Calculated properties

monoclinic hafnium dioxide (space group P2<sub>1</sub>/c), W<sub>Hf</sub>–V<sub>Hf</sub> complex, spin-polarized, total moment 0 μB at charge state -2 and 1 μB at charge state -3; HSE06 (remark: the host also self-traps holes; such values missed their lab check); emission width at 0 K (hole capture at charge -3) 0.53 eV
cubic boron nitride, O<sub>N</sub>–S<sub>N</sub> complex, defect charge of 0; r2SCAN (remark: such values missed their lab check, which had only other elements); initial-state B 1s binding-energy shift from the perfect crystal (one atom 1.5 Å from the defect's centre) -1.43 eV; initial-state B 1s binding-energy shift from the perfect crystal (mean over 2 atoms 1.9 Å from the defect's centre) 0.52 eV; initial-state B 1s binding-energy shift from the perfect crystal (one atom 2.2 Å from the defect's centre, the lower in value of 2 sorts there) -0.82 eV; initial-state B 1s binding-energy shift from the perfect crystal (mean over 2 atoms 2.2 Å from the defect's centre, the higher in value of 2 sorts there) 0.28 eV; initial-state B 1s binding-energy shift from the perfect crystal (one atom 3.1 Å from the defect's centre) 0.29 eV; initial-state B 1s binding-energy shift from the perfect crystal (mean over 2 atoms 3.9 Å from the defect's centre) -0.58 eV
Si at the Σ7 (321)[-111] symmetric tilt grain boundary in bcc W, one solute atom per 0.94 nm²; RPBE (remark: only its sign in r2SCAN was checked against measurements); Rice-Wang change in the work of separation per solute atom (negative if embrittling) (solute at its most stable site on either fracture surface) -0.90 eV
stibnite antimony(III) sulfide (space group Pnma), P<sub>Sb</sub> defect, 4c site, 6-fold coordinated by sulfur, average site–S distance 2.84 Å; DD-RSH-CAM; distance from the P atom to its nearest neighbour, S (charge +2) 1.98 Å; displacement of the P atom from the lattice site (charge +2) 1.76 Å; distance from the P atom to its nearest neighbour, S (charge 0) 2.15 Å; displacement of the P atom from the lattice site (charge 0) 0.38 Å; distance from the P atom to its nearest neighbour, S (charge -2) 2.13 Å; displacement of the P atom from the lattice site (charge -2) 1.27 Å
otherwise H-passivated Si(001)-(2×1) surface, band of the symmetric Ge-H stretch of GeH3 bonded to Ge (one mode per cell) at the reacting site after the step Ge2H6(g) → Ge2H5* + H* (at the two atoms of one dimer (bare Ge and bare Ge)), 2.4 nm² per periodic cell; r2SCAN+rVV10 (remark: not checked against measurements; the product may have lower forms); infrared intensity (per cell, field normal to the surface) 0.2 km/mol
Ta solute at the Σ9(221)[1-10] STGB in fcc Rh, solute coverage of one atom per 0.87 nm²; PBEsol (remark: only its sign in r2SCAN was checked against measurements); Rice-Wang change in the work of separation per solute atom (negative if embrittling) (solute at its most stable site on either fracture surface) -0.23 eV
titanium disilicide (TiSi<sub>2</sub>) (space group Cmcm), vanadium replacing Ti; r2SCAN (remark: not checked against measurements); solution energy (against bulk V and bulk Ti) 0.92 eV
bimolecular gas-phase exchange HfCl<sub>4</sub> + GeH<sub>4</sub> → HfHCl<sub>3</sub> + GeH<sub>3</sub>Cl; ωB97X-D3(BJ); Hf-H distance (new bond in the first product) 1.83 Å; Hf-H Mayer bond order (new bond in the first product) 0.98; Hirshfeld charge on the Hf in the first product 0.66 e; Ge-Cl distance (new bond in the second product) 2.15 Å; Ge-Cl Mayer bond order (new bond in the second product) 1.01; Hirshfeld charge on the Ge in the second product 0.33 e
Sb-doped InGaZnO<sub>4</sub> (R3m, 11.1% of Ga sites substituted, 1.4×10²¹ cm⁻³), Ga and Zn on separate crystal planes, periodically arranged neutral dopants, cell fixed to the undoped r2SCAN one, site point group m, spin-orbit interaction omitted; TASK on r2SCAN geometries (remark: not checked against measurements; another form is close in energy, and other methods may prefer it; the conduction band edge is ill-defined); shift on doping of the lowest level into which the conduction band edge splits -1.146 eV; spectral weight of the lowest level into which the conduction band edge splits 51 %; shift on doping of the second-lowest level into which the conduction band edge splits 0.721 eV; spectral weight of the second-lowest level into which the conduction band edge splits 48 %
p(2×2)-O/Ir(111) (0.25 ML, fcc hollow), C atom (bonded to 3 H and Al) of intact adsorbed AlMeCl2, adsorbed at a surface density of 0.98 × 10¹⁴ per cm²; RPBE ΔSCF on r2SCAN+rVV10 geometries (remark: not checked against measurements; at best metastable, as a reacted form is lower); core-level C 1s binding-energy shift (relative to C bonded to 3 H and Al in gaseous AlMeCl2, after adding the adsorbate-free surface's work function) -1.94 eV
amorphous HfO2 on amorphous InGaZnO4, O atom (bonded to 3 Hf at 2.06 to 2.24 Å; 1.9 Å into the amorphous HfO2 from the interface) in a stack; PBEsol ΔSCF on HSE06 geometries (remark: atoms' shifts narrowly missed their lab check; one small model of the interface); core-level O 1s binding-energy shift (relative to the mean line inside the amorphous HfO2) 0.24 eV; initial-state part of the O 1s shift (relative to the mean line inside the amorphous HfO2) 0.30 eV; final-state (screening) part of the O 1s shift (relative to the mean line inside the amorphous HfO2) -0.06 eV
Y on Ni's site in amorphous Ni50Ta50, mean over sites; PBEsol on r2SCAN geometries (remark: the same calculation in r2SCAN missed its lab check; a learned potential made the glass; some hops differ from the host atom's; only 1 site gave a value; sites were chosen for an easy hop of the host's atom); activation energy of the vacancy hop relative to Ni's own (barrier difference less binding) -1.99 eV
amorphous oxide of Ga and Zn in the atomic ratio 1:1, O atom (bonded to 2 Ga and 1 Zn at 1.83 to 2.01 Å), defect-free quenched configuration #8; r2SCAN (remark: such values missed their lab check; a learned potential made the glass); quadrupole coupling C_Q of ¹⁷O 5.14 MHz; field-gradient asymmetry η 0.57
zinc-blende GaAs (space group F-43m), Be on Ga's site next to interstitial Li, charge 0, C3v symmetry, local vibrational mode: the highest of 4; r2SCAN (remark: may depend on the cell's size and k-points); share of the mode's kinetic energy (on the defect's Be) 0.89; share of the mode's kinetic energy (on the defect's Li) 0.07; share of the mode's kinetic energy (on an As 2.24 Å from the defect's Be) 0.03; angle of the motion from a ⟨111⟩ direction (for the defect's Be) 0 degrees
HF<sub>2</sub>⁻-induced splitting of Si(OH)<sub>2</sub>F-OSiH<sub>3</sub> (SiO<sub>2</sub> model cluster) at its Si–O bond under aqueous conditions, explicit solvation by 6 further H2O, 1 mol dm⁻³ etchant, by an associative mechanism; ωB97M-V/SMD//B3LYP-D4 (remark: this method missed its lab check); electronic energy of the product complex relative to the separated reactants -46.8 kJ/mol
hafnium zirconate (HfZrO<sub>4</sub>) (space group Pc), Mg<sub>Hf</sub> defect, polar orthorhombic phase, Hf and Zr in alternate (001) planes, charge -1, C1 symmetry, atom: the defect's Mg, with 7 O as neighbours; RPBE at r2SCAN's lattice; single-atom (Einstein) wavenumber (stiffest axis, with all other atoms held) 331 cm-1
amorphous In-Zn oxide (In:Zn = 5:1), O atom (of a hydroxyl; neighbours In at 2.05 Å (which has 4 O), In at 2.18 Å (6 O); H at 0.978 Å; 0.98 Å from the defect) at interstitial H (charge -1; as a hydroxyl; nearest metals In at 2.7 Å, In at 2.7 Å, In at 2.9 Å, In at 3.3 Å and In at 3.3 Å); HSE06 on r2SCAN geometries (remark: such values missed their lab check; a learned potential made the glass; metals trap two of the electrons, and in HSE06 such forms are almost never as stable as charge +1; includes a lasting rearrangement of the glass; the sign means little, as η is near 1); quadrupole coupling C_Q of ¹⁷O 6.99 MHz; field-gradient asymmetry η 0.97
gaseous methyl isocyanide (CNMe), N atom (bonded to 2 C), free molecule; CCSD(T) with a fixed core hole on r2SCAN+rVV10 geometries; core-level N 1s binding-energy shift (relative to N bonded to 3 H in gaseous NH3) 1.18 eV
(0001) surface of β-Si<sub>3</sub>N<sub>4</sub> bearing 6.0 NH<sub>2</sub> and 6.0 NH per square nanometer, band of the less bonded N-H stretch of hydrogen-bonded NH2 bonded to Hf and Si (one mode per cell) at the reacting site after the step N-H* + HfCl4 → N-HfCl3* + HCl, 1.5 nm² per periodic cell; PBEsol (remark: the product may have lower forms); mean length of the stretching bonds 1.029 Å
rutile TiO2 (space group P42/mnm), Mn on Ti's site, charge +1, spin 2, about C1 symmetry, nucleus: Ti with 6 O at 1.91 to 2.07 Å, 2.92 Å from the atom with the most spin, mean of 2 alike; r2SCAN on HSE06 geometries (remark: hardly checked against measurements for such a metal; a lower, rearranged state exists; in a test radical the isotropic part was over 25% off the all-electron value); isotropic ⁴⁷Ti hyperfine coupling a -1.69 MHz; axial ⁴⁷Ti hyperfine coupling b (A∥ = a + 2b) -0.22 MHz
hafnium diboride (HfB<sub>2</sub>) (space group P6/mmm), Pt<sub>Hf</sub> defect; r2SCAN (remark: not checked against measurements; may not be converged with the cell's size); solution energy (against bulk Pt and bulk Hf) 5.77 eV
germanium (Ge), Cd<sub>Ge</sub> defect, at the measured lattice, charge 0, spin 1, about C3v symmetry, nucleus: Ge with 3 Ge at 2.43 Å and 1 Cd at 2.51 Å, 4.17 Å from the atom with the most spin; DD-PBE0 on HSE06 geometries (remark: probably depends on the cell's size; sensitive to the k-mesh); net spin on the atom (in its Voronoi cell) 0.010 electrons
gas-phase reaction SiBr<sub>3</sub>I + HI → SiBr<sub>2</sub>I<sub>2</sub> + HBr; ωB97X-D3(BJ); reaction entropy at 298 K and 1 bar 2.1 J/(mol K); zero-point contribution to the reaction enthalpy 1.2 kJ/mol
a-InGaZnO (In:Ga:Zn = 3:1:1), O atom (bonded to 2 In and 1 Zn; 2.82 Å from the defect) at an O vacancy (charge +2; the missing O was bonded to 3 In; nearest metals In at 2.2 Å, In at 2.5 Å, In at 3.1 Å, Ga at 3.5 Å and In at 3.5 Å); r2SCAN (remark: such values missed their lab check; a learned potential made the glass); quadrupole coupling C_Q of ¹⁷O -5.80 MHz; field-gradient asymmetry η 0.60